RbCd2SbBr2 [P-4m2] by r²SCAN+rVV10 => mass density 4.62 g/cm³, E_compound − E_competing phases 101 meV atom⁻¹, cohesive energy 2.41 eV/atom
Sr3SiO [R-3c] by r²SCAN => optical dielectric constant calculated with r2SCAN 12.06
Sn4O(PO4)2 [P21], gap: G0W0 by the Bethe-Salpeter equation (on r²SCAN's bands) => Eb^BSE (lowest singlet exciton) 0.420 eV, offset above S1 of the lowest singlet exciton that is not optically dark 0.000 meV, singlet–triplet exchange splitting of the lowest exciton 494.9 meV
LiScS2 [R-3m] by r²SCAN+rVV10 => static dielectric constant 18.2